| Formula | Symmetry | Case | Functional | Remark | Result | experiment |
|---|---|---|---|---|---|---|
| Co2TiSe3 | #11 | - | r2SCAN+rVV10 | - | density of states within about 0.4 eV of the Fermi level 0.395 states/eV per atom; spin polarisation near the Fermi level -66.59 %; largest spin moment on one atom 1.860 μB | - |
| Pd6Y2P3 | #157 | Hf incorporated on the Y sublattice, substitution level 1/6 | r2SCAN+SOC | doubtful: it includes the strain energy of another functional's geometry | substitution energy 1.90 eV | - |
| AuNb8(1 0 0) surface | #139 | 14.5 Å thick layer | optB88-vdW | - | theoretical band gap 0.00 eV | - |
| Y3Ca2LiS6 | #12 | - | r2SCAN+SOC | - | formation energy -2.31 eV per atom | - |
| Zn4Ag2Ba3(1 1 0) surface | #12 | 8.6 Å thick layer | GGA-PBEsol | - | surface energy 0.70 J/m² | - |
| zinc diarsenide (ZnAs2) | #98 | neutral interstitial H, 24-atom simulation cell | GGA-PBEsol | - | theoretical widest gap near the Fermi level 0.302 eV; theoretical gap between filled and empty levels 0.000 eV | undoped ZnAs2 (P21/c): band gap 0.92 eV |
| Ti2TaBi | - | (110) film, about 12 Å thick, with P for the outermost Bi | GGA-PBEsol | - | work function 4.08 eV | - |
| SnIn2Te | #122 | Cd incorporated on the In sublattice, substitution level 1/16 | mBEEF | doubtful: the moment doesn't fit the electron count, so bands are partly filled on this k-mesh | net spin moment of the cell 0.656 μB; largest spin moment on one atom 0.074 μB | - |